DFT results

PBEsol on r2SCAN+rVV10 geometries gives an isolated slab with 6 metal-atom layers built from bulk P21/c ZrO2 in the (-111) orientation (bare, defects per 44 Å²: 1 Sr on Zr and 1 V_O, dopant position: cation layer 2 (surface = 1)) (remark: not checked against measurements) a doping reaction energy (reactant: rock-salt SrO, by-product: monoclinic ZrO2) of 1.001 eV per Sr and a change in the vacuum level difference across the slab relative to the undoped slab (surface closer to the dopants minus surface farther away) of -0.18 eV.

PBEsol on r2SCAN+rVV10 geometries predicts that a substrate-free Hf0.5Zr0.5O2 film with a thickness of 6 cation layers, cut parallel to the (100) plane of the polar Pca21 crystal (polar axis c, Hf and Zr in alternate planes, 1×2 cell, bare, doped with 1 Sr for Hf and 1 O vacancy per 51 Å² cell, dopants in the second cation layer at the face with the lower vacuum level before doping) (remark: not checked against measurements; includes a lasting rearrangement of the host) has a doping reaction energy (reactant: rock-salt SrO, by-product: monoclinic HfO2) of 0.343 eV per Sr and a change with doping in E_vac(high) − E_vac(low), with high and low denoting the faces as ranked before doping of 0.33 eV.